First-principles data

Hf5RhRu4 (P4/mmm, No. 123), -2% (001) biaxial strain by r2SCAN meta-GGA → strain normal to the (001) plane 1.714 %
TiAl2 (I4_1/amd, No. 141), +1.5% (001) biaxial strain by r2SCAN meta-GGA → strain normal to the (001) plane -0.867 %
Ta2WGe2 (P4/mbm), -1.5% biaxial strain in the (001) plane by r2SCAN meta-GGA → strain normal to the (001) plane 1.675 %
scheelite ZrGeO4, -1.5% (001) biaxial strain by r2SCAN meta-GGA → strain normal to the (001) plane 1.367 %
FeCo2Ni (I-4m2, No. 119), -1.6% (001) biaxial strain by DFT (PBEsol) → strain normal to the (001) plane 1.918 %
HfSiO4 (I41/amd), +0.5% biaxial strain in the (001) plane by HSE06 hybrid DFT → strain normal to the (001) plane -0.300 %
Pd2Ge (P4/nmm, No. 129), +2.4% (001) biaxial strain by r2SCAN meta-GGA → strain normal to the (001) plane -1.960 %
Ca4ZnO5 (I4, No. 79), +1% (001) biaxial strain by HSE06 hybrid DFT → strain normal to the (001) plane -0.688 %
CoB (I4_1/amd, No. 141), +1% (001) biaxial strain by r2SCAN meta-GGA → strain normal to the (001) plane -0.746 %
BaVMnP2 (I-4m2, No. 119), -1.5% (001) biaxial strain by DFT (PBEsol) (remark: doubtful) → strain normal to the (001) plane 1.475 %
FePt3 (I4/mmm), -0.75% biaxial strain in the (001) plane by DFT (PBEsol) → strain normal to the (001) plane 0.919 %
Cu2CrGeSe4 (I-42m, No. 121), -1.5% (001) biaxial strain by DFT (PBEsol) → strain normal to the (001) plane 2.452 %
FeNi5 (P4/mmm, No. 123), +3% (001) biaxial strain by DFT (PBEsol) → strain normal to the (001) plane -3.433 %
Au5Zn3 (P4/mmm, No. 123), +1.5% (001) biaxial strain by r2SCAN meta-GGA → strain normal to the (001) plane -1.942 %
WCo3Si5 (I-4m2), +1.6% biaxial strain in the (001) plane by r2SCAN meta-GGA → strain normal to the (001) plane -1.513 %
CrNbCN (P4/mmm, No. 123), +1.6% (001) biaxial strain by DFT (PBEsol) → strain normal to the (001) plane -0.526 %
LaCrCl2F4 (I4/mmm, No. 139), +1% (001) biaxial strain by DFT (PBEsol) → strain normal to the (001) plane -0.181 %
NbMoPt6 (P4/mmm, No. 123), -1.5% (001) biaxial strain by DFT (PBEsol) → strain normal to the (001) plane 1.749 %
HfTiMoPd (P4mm), +2.4% biaxial strain in the (001) plane by r2SCAN meta-GGA → strain normal to the (001) plane -1.760 %
Pd5ZnBi (P4/mmm, No. 123), +1% (001) biaxial strain by r2SCAN meta-GGA → strain normal to the (001) plane -1.373 %
Ga3Al2As5 (I-4m2), +2% biaxial strain in the (001) plane by r2SCAN meta-GGA → strain normal to the (001) plane -1.837 %
TiNb2Si2 (P4/mbm), -1.5% biaxial strain in the (001) plane by r2SCAN meta-GGA → strain normal to the (001) plane 1.086 %
TaRuCo2 (I4/mmm, No. 139), +1.6% (001) biaxial strain by r2SCAN meta-GGA → strain normal to the (001) plane -1.442 %
zircon LuVO4, -3% (001) biaxial strain by HSE06 hybrid DFT → strain normal to the (001) plane 1.985 %
Ti5Ni3 (P4/mmm, No. 123), -2.4% (001) biaxial strain by r2SCAN meta-GGA → strain normal to the (001) plane 3.598 %
NpCu4Al8 (I4/mmm, No. 139), +4.5% (001) biaxial strain by DFT (PBEsol) → strain normal to the (001) plane -2.512 %
Cd6LaSc (P4/mmm, No. 123), +1.6% (001) biaxial strain by r2SCAN meta-GGA → strain normal to the (001) plane -2.247 %
Ti2CrN3 (I4/mmm), -2.25% biaxial strain in the (001) plane by DFT (PBEsol) → strain normal to the (001) plane 1.080 %
Ti4CrN4 (I4/m, No. 87), +3.6% (001) biaxial strain by r2SCAN meta-GGA → strain normal to the (001) plane -1.810 %
TiCo2Sn (P4/mmm), +0.5% biaxial strain in the (001) plane by r2SCAN meta-GGA → strain normal to the (001) plane -0.367 %
Pb3Sn2Se5 (I4/mmm), +0.5% biaxial strain in the (001) plane by r2SCAN meta-GGA → strain normal to the (001) plane -0.091 %
TaVO5 (Pmc2_1, No. 26), +3% (001) biaxial strain by DFT (PBEsol) (remark: doubtful) → strain normal to the (001) plane -1.314 %